Formula & System & Theory & Result \\
\hline
the first transition state in the aqueous cleavage of the Ti-O bond of Ti(OH)3-OTi(OH)3 (a cluster model of TiO2) by HF with H3O⁺ & 3 further explicit waters, etchant at 1 mol/L, its parts already together, a path on which the metal first binds the new group; at this point: Ti-F forms and H transfer & ωB97M-V/SMD//B3LYP-D4 & Wiberg bond order (WBO) of the titanium–oxygen bond to the leaving group 0.75; Ti-F Wiberg bond order (forming bond) 0.12 \\
the second transition state in the aqueous cleavage of the Ti-O bond of Ti(OH)F2-OTi(OH)3 (a cluster model of TiO2) by H2O2 (keeping its O-O bond) & 3 further explicit waters, etchant at 1 mol/L, a path on which the metal first binds the new group; at this point: H transfer & ωB97M-V/SMD//B3LYP-D4 & Wiberg bond order (WBO) of the titanium–oxygen bond to the leaving group 1.11; intrinsic atomic orbital (IAO) charge on the Ti center 1.54 e; partial charge on the leaving oxygen from intrinsic atomic orbital analysis -0.68 e \\